Compound, Space group, Theory, Result
Ni3BeSi2, P-3m1, PBEsol, density 6.57 g/cm³; energy above competing phases 43 meV/atom; states at Fermi level 0.30 per eV per atom
TiVB3, Pmma, r2SCAN, density 5.02 g/cm³; cohesive energy 6.58 eV/atom; states at Fermi level 0.189 per eV per atom